Calculated properties

| Formula | Symmetry | Case | Method | Remark | Result |
|---|---|---|---|---|---|
| CdHg5S6 | Pm | -0.75% biaxial strain in the (001) plane | PBEsol | doubtful: it includes the strain energy of another functional's geometry | ΔE vs. the undeformed cell -2.094 meV atom⁻¹ |
| Mg2PdZn | P4/mmm | -1% uniaxial strain along [110] | PET-OMat-S (machine-learned potential) | - | ΔE vs. the undeformed cell 0.385 meV atom⁻¹; uniaxial stress σ (positive in tension) -0.716 GPa |
| HfZrSe4 | C2/m | +1.5% biaxial strain in the (100) plane | r²SCAN+rVV10 | - | ΔE vs. the undeformed cell 4.929 meV atom⁻¹; direction-averaged in-plane stress σip (positive for tension) 2.024 GPa |
| Mg3CdO4 | Pm-3m | -0.5% biaxial strain in the (111) plane | PBE | - | ΔE vs. the undeformed cell 0.589 meV atom⁻¹; direction-averaged in-plane stress σip (positive for tension) -1.562 GPa |
| SbNb2AsO10 | Pm | +1.2% biaxial strain in the (001) plane | r²SCAN | - | ΔE vs. the undeformed cell 2.487 meV atom⁻¹; direction-averaged in-plane stress σip (positive for tension) 3.126 GPa |
| MgGeO3 | C2/m | -3% biaxial strain in the (001) plane | PBEsol | - | ΔE vs. the undeformed cell 13.73 meV atom⁻¹; direction-averaged in-plane stress σip (positive for tension) -7.558 GPa |
| MoSeTe | P6_3mc | +1.6% biaxial strain in the (0001) plane, other dimensions held | PBE+D3(BJ) | - | ΔE vs. the undeformed cell 6.022 meV atom⁻¹; direction-averaged in-plane stress σip (positive for tension) 2.895 GPa |
| Zn2AsBr | P2 | +1.6% biaxial strain in the (001) plane | PET-MAD-S 1.6+D3(BJ) (machine-learned potential) | - | ΔE vs. the undeformed cell 2.517 meV atom⁻¹; direction-averaged in-plane stress σip (positive for tension) 1.063 GPa |
| NbMo3C2N2 | Pm | -2.4% biaxial strain in the (010) plane, other dimensions held | PET-MAD-S 1.6 (machine-learned potential) | - | ΔE vs. the undeformed cell 30.94 meV atom⁻¹; direction-averaged in-plane stress σip (positive for tension) -20.50 GPa |
| monoclinic CoSb2 | P21/c | -1.2% uniaxial strain along [100] | SevenNet-0 (machine-learned potential) | - | ΔE vs. the undeformed cell 0.669 meV atom⁻¹; uniaxial stress σ (positive in tension) -0.873 GPa |
| SnS | - | 2D sheet, -1.5% biaxial strain in its plane | PBE | - | ΔE vs. the undeformed cell 3.361 meV atom⁻¹; average in-plane stress σ2D (+ tensile, − compressive) -0.706 N/m |
| GeScInSe4 | I-4m2 | -1% uniaxial strain along [001] | MACE-MPA-0 (machine-learned potential) | - | ΔE vs. the undeformed cell 0.698 meV atom⁻¹; uniaxial stress σ (positive in tension) -0.930 GPa |
| Fe5Co2MnNi2 | P4/mmm | -3% uniaxial strain along [100], other dimensions held | PBEsol | doubtful | ΔE vs. the undeformed cell 7.330 meV atom⁻¹ |
| In2TeS | Fmmm | +1.2% shear strain between [100] and [010] | PBE | - | ΔE vs. the undeformed cell 0.143 meV atom⁻¹; shear stress σs 0.084 GPa |
| TiSiO4 | I-4 | +1% biaxial strain in the (110) plane, other dimensions held | rigid-ion Morse (force field) | - | ΔE vs. the undeformed cell 2.819 meV atom⁻¹; direction-averaged in-plane stress σip (positive for tension) 2.208 GPa |
| TaNbAsP | Pmm2 | -1.6% uniaxial strain along [010] | PET-OMAD-S (machine-learned potential) | - | ΔE vs. the undeformed cell 2.388 meV atom⁻¹; uniaxial stress σ (positive in tension) -2.888 GPa |
| CdZn3Te4 | P3m1 | +1.5% uniaxial strain along [0001] | SevenNet-l3i5 (machine-learned potential) | - | ΔE vs. the undeformed cell 1.524 meV atom⁻¹; uniaxial stress σ (positive in tension) 1.039 GPa |
| hexagonal close-packed Ru | - | -0.75% biaxial strain in the (10-10) plane | GFN1-xTB (tight binding) | - | ΔE vs. the undeformed cell 2.448 meV atom⁻¹; direction-averaged in-plane stress σip (positive for tension) -3.909 GPa |
| HfWO5 | Pmn2_1 | +0.5% biaxial strain in the (010) plane | LDA | - | ΔE vs. the undeformed cell 0.810 meV atom⁻¹; direction-averaged in-plane stress σip (positive for tension) 2.165 GPa |
| α-PtO2 | P-3m1 | +3.6% biaxial strain in the (0001) plane, other dimensions held | PBE+D3(BJ) | - | ΔE vs. the undeformed cell 39.65 meV atom⁻¹; direction-averaged in-plane stress σip (positive for tension) 14.36 GPa |
| fluorite CdF2 | Fm-3m | -1% biaxial strain in the (111) plane | PET-OMat-S (machine-learned potential) | - | ΔE vs. the undeformed cell 0.600 meV atom⁻¹; direction-averaged in-plane stress σip (positive for tension) -0.736 GPa |
| Sc2InGaS6 | Cm | +2% biaxial strain in the (001) plane | PET-OMat-S (machine-learned potential) | - | ΔE vs. the undeformed cell 3.926 meV atom⁻¹; direction-averaged in-plane stress σip (positive for tension) 1.379 GPa |
| ZrSn4S10 | P-3m1 | -0.8% biaxial strain in the (0001) plane | PBE+D3(BJ) | - | ΔE vs. the undeformed cell 1.432 meV atom⁻¹; direction-averaged in-plane stress σip (positive for tension) -1.249 GPa |
| WMoO6 | Amm2 | +3% uniaxial strain along [010], other dimensions held | PBE | - | ΔE vs. the undeformed cell 4.879 meV atom⁻¹; uniaxial stress σ (positive in tension) 3.741 GPa |
| LaIr3 | R-3m | +0.8% biaxial strain in the (0001) plane | PET-MAD-S 1.6 (machine-learned potential) | - | ΔE vs. the undeformed cell 1.813 meV atom⁻¹; direction-averaged in-plane stress σip (positive for tension) 1.932 GPa |
| wurtzite BeTe | - | -0.75% biaxial strain in the (0001) plane | RPBE | - | ΔE vs. the undeformed cell 1.330 meV atom⁻¹; direction-averaged in-plane stress σip (positive for tension) -1.031 GPa |
| InAlO3 | R32 | +3% uniaxial strain along [1-100] | SevenNet-0 (machine-learned potential) | - | ΔE vs. the undeformed cell 6.038 meV atom⁻¹; uniaxial stress σ (positive in tension) 5.831 GPa |
| InAlN2 | P3m1 | -0.75% biaxial strain in the (0001) plane | LDA | - | ΔE vs. the undeformed cell 1.551 meV atom⁻¹; direction-averaged in-plane stress σip (positive for tension) -2.522 GPa |
| Ge2Si3 | R3m | +2.4% biaxial strain in the (0001) plane | PBE | - | ΔE vs. the undeformed cell 14.04 meV atom⁻¹; direction-averaged in-plane stress σip (positive for tension) 4.114 GPa |
| SiO2 | P6422 | -1.6% biaxial strain in the (0001) plane | r²SCAN+rVV10 | - | ΔE vs. the undeformed cell 3.495 meV atom⁻¹; direction-averaged in-plane stress σip (positive for tension) -2.365 GPa |
| Fe4PtPdNi2 | Pmm2 | -4.5% biaxial strain in the (100) plane | PET-OMat-S (machine-learned potential) | - | ΔE vs. the undeformed cell 14.21 meV atom⁻¹; direction-averaged in-plane stress σip (positive for tension) -6.143 GPa |
| Co3Te4 | Fd-3m | +3% biaxial strain in the (001) plane | SevenNet-l3i5 (machine-learned potential) | - | ΔE vs. the undeformed cell 16.86 meV atom⁻¹; direction-averaged in-plane stress σip (positive for tension) 4.281 GPa |